Simulation summary

r2SCAN+rVV10 predicts that La6GeS5 [C2/m] (remark: metallic, and in good metals electrons carry most of the heat) has a bulk modulus divided by modulus of rigidity of 1.81, a speed of sound (longitudinal) of 4.99 km s⁻¹, a shear sound velocity of 2.81 km s⁻¹, a Debye velocity of 3.13 km s⁻¹, a Debye temperature T_D of 314 K and a minimum lattice thermal conductivity of 0.67 W m-1 K-1.